Calculations on Si dangling bond back-bonded to one Ge, one O and one Si near the interface of HfO2/SiO2 on Si0.75Ge0.25(001) pseudomorphically strained to Si (0.6 Å into the Si0.75Ge0.25 from interface 1, the upper (001) face of Si0.75Ge0.25 against SiO2, total charge 0, reaction: Si• + H2O → Si-OH + H) with HSE06 (remark: one path at one site in one model; the released atom ends up bonded, not free; an end point may not be fully relaxed; the path dips below its end; the products have a lower arrangement; not checked against measurements) yield an energy of the final state relative to the neutral dangling bond alone and H2O in the gas of -0.07 eV.
With HSE06 on r²SCAN geometries, we obtain for an In atom (bonded to 5 O; 3.38 Å from the defect) at an O vacancy holding one H (charge -1; as H on metal; the missing O was bonded to 2 In and 2 Ga; nearest metals Ga at 2.3 Å, In at 2.3 Å, Ga at 2.5 Å, In at 2.7 Å and Ga at 2.8 Å) in amorphous indium gallium oxide with an atomic In:Ga ratio of 1:1 (remark: such values missed their lab check, which had only other elements; a learned potential made the glass; it may ionize in a larger cell; metals trap two of the electrons, and in HSE06 such forms are almost never as stable as charge +1) a quadrupole coupling C_Q of ¹¹⁵In of 124 MHz.
With r²SCAN+rVV10, we obtain for the etch step (*Ge)2(*GeH)GeH + F2(g) → (*Ge)2(*GeH)GeF + HF(g) (F2 replacing H) on H/Ge(100)-(2×1) with H-Ge-Ge-H dimers (A_cell = 1.28 nm²) a zero-point correction to the reaction energy (from the separated reactants to the separated products) of 0.05 eV.
With harmonic transition-state theory on RPBE//rev-vdW-DF2, we obtain for the reaction Ni(CH3N(CH3)CH2CHN(CH3)CH3)* → Ni* + CH3N(CH3)CH2CHN(CH3)CH3* on Ni/Si-terminated NiSi(010) (axes b < a < c) a log10 of the forward rate constant in s⁻¹ (200 °C) of 8.5, a log10 of the forward rate constant in s⁻¹ (300 °C) of 9.6, a log10 of the forward rate constant in s⁻¹ (400 °C) of 10.3 and a log10 of the backward rate constant in s⁻¹ (300 °C, per site at unit coverages) of 11.5.
Calculations on the surface reaction Ir(CH2CHCH2)3(ads) → Ir(CH2CHCH2)2(ads) + CH2CHCH2(ads) on CO-covered Ir(111) (5.6 CO per nm²) (slab cell with a surface area of 1.61 nm²) with RPBE//rev-vdW-DF2 (remark: the barrier may be too high, as the path starts above the reactants' lowest state; any barrier to entering the layer is left out; no saddle was found on the path) yield an energy of the proposed path's top relative to the gas-phase reactant of 1.53 eV.
With HSE06, we obtain for a Sb-for-Si substitution at a Si dangling bond whose Si is back-bonded to two C and one N, near the nitrided SiO2/4H-SiC(11-20) interface (depth 0.7 Å in 4H-SiC, interface 2) (remark: one site in one model) a net spin moment (charge state -2) of 0.00 μB, a length of the Sb atom's shortest bond, to N (charge state -2) of 2.150 Å and an intrinsic atomic orbital (IAO) charge of the Sb atom (charge state -2) of 0.37 e.
With RPBE//rev-vdW-DF2, we obtain for the reaction N2H4* → 2 NH2* on Ru(0001) precovered with 1.9 chd per nm² (1.59 nm² cell, chd: 1,3-cyclohexadiene) (remark: any barrier to entering the layer is left out) an energy of the transition state relative to the gas-phase reactant of 0.05 eV.
Calculations on the wet-etch step in which aqueous F⁻ together with NH4⁺ breaks the Si-N bond of Si(CH3)2(NH2)-NHSiH3 (cluster model for SiCN) (3 extra explicit H2O, [preassociated etchant] = 1 M, associative mechanism) with LC-ωPBE-D3(BJ)/SMD//B3LYP-D4 (remark: this method missed its lab check; ωB97M-V's Si-N barriers are far below those from measured etch rates) yield a Gibbs energy barrier at 25 °C (largest rise from the reactants or any minimum reached first) of 67.8 kJ/mol and a log10 of the Eyring rate per bond in s⁻¹ (25 °C, 1 mol/L of preassociated etchant) of 0.9.
With optB88-vdW//rev-vdW-DF2, we obtain for the reaction SiH3CH3* → SiH2CH3* + H* on Co/Si-terminated CoSi(100) precovered with 0.6 iPr-dad per nm² (1.56 nm² cell, iPr-dad: 1,4-diisopropyl-1,4-diazabutadiene) (remark: the same calculation in rev-vdW-DF2 missed its lab check on clean surfaces' barriers; an adsorbed state may be short-lived; it may split as it lands) an activation barrier from the adsorbed reactant of 0.26 eV.
With RPBE on rescaled rev-vdW-DF2 geometries, we obtain for scandium substituted for one silicon atom 1.4 Å beneath the silicon-terminated (011) surface of RhSi with the MnP-type structure (crystal axes b, a, c in order of increasing length) (remark: the same calculation in rev-vdW-DF2 missed its lab check on pure metals) a substitution energy (Sc taken from solid Sc, Si returned to solid Si) of 1.01 eV and a segregation energy (from the like site 4.2 Å deep, negative if this site is favored) of -0.06 eV.
Calculations on an MFM capacitor at V = 0 (film: Pca21 Hf0.5Zr0.5O2 (001), both electrodes: RuO2 (100) with O termination) (8 cation planes thick, ordered alloy, rutile RuO2 strained to fit the film, abrupt single-domain model, polarization counted from cubic fluorite, with 1 O removed for each outermost cation at its top interface, polarized toward the top interface) with PBEsol on r²SCAN+rVV10 geometries (remark: not checked against measurements; an electrode reconstructed) yield an out-of-plane electric field in the film (negative if it opposes the polarization) of -5.7 MV/cm.
Calculations on SiH4* → SiH3* + H* on Si-terminated tetragonal WSi2(112) with 7.2 preadsorbed Si atoms/nm² (slab cell with a surface area of 1.24 nm²) with rev-vdW-DF2 (remark: this method missed its lab check on clean surfaces' barriers; the surface itself rearranges; an adsorbed state may be short-lived) yield a reverse activation barrier from the separately adsorbed products of 1.53 eV.